{"formula": "elementary step *Si2Cl6 → *SiCl2SiCl3 + *Cl on Si-terminated C54-TiSi2(111) in the presence of 3.7 preadsorbed N(CH3)2 per nm²", "case": "1.36 nm² of surface per periodic cell", "xc": "RPBE//rev-vdW-DF2", "remark": "the barrier may be too low, as DFT didn't follow the whole path", "transition-state energy relative to the gas-phase reactant [eV]": 1.35}
{"formula": "reaction Ru(EtCp)2* → Ru(cyclo[C(CHCH3)CHCHCHCH])(EtCp)* + H* on Ru(0001) precovered with 3.8 CO per nm²", "case": "1.59 nm² of surface per periodic cell", "xc": "r2SCAN+rVV10//rev-vdW-DF2", "remark": "the same calculation in rev-vdW-DF2 missed its lab check on clean surfaces' barriers; any barrier to entering the layer is left out", "transition-state energy relative to the gas-phase reactant [eV]": -1.76}
{"formula": "C–O bond scission in adsorbed CO on TaSi2(10-12) (Si-terminated) with 15.7 extra Si atoms per nm²", "case": "1.53 nm² of surface per periodic cell", "xc": "optB88-vdW//rev-vdW-DF2", "remark": "the same calculation in rev-vdW-DF2 missed its lab check on clean surfaces' barriers; the layer has a lower arrangement that the search missed; the saddle has no imaginary mode on a rigid slab; the surface itself rearranges; the layer is metastable", "transition-state energy relative to the gas-phase reactant [eV]": -0.38, "ΔETS relative to the clean surface (gas-phase reference for both) [eV]": -0.02}
{"formula": "Si3H8* → SiH3SiH2* + SiH3* step on Si-terminated tetragonal-phase WSi2(112) at an Cl pre-coverage of 8.0 nm⁻²", "case": "1.24 nm² of surface per periodic cell", "xc": "RPBE//rev-vdW-DF2", "remark": "the layer has a lower arrangement that the search missed; the surface itself rearranges; counts from the reactant's rearranged layer; the top may be too high, as its layer is in a higher form than the reactant's; may include a further rebuilding of the surface", "transition-state energy relative to the gas-phase reactant [eV]": 3.79, "ΔETS relative to the clean surface (gas-phase reference for both) [eV]": 2.78}